LaBi2RuO8 (Cmmm, no. 65) / r²SCAN / reflectance at 450 nm 20 % / reflectance at 550 nm 26 % / reflectance at 633 nm 20 % / reflectance at 650 nm 19 %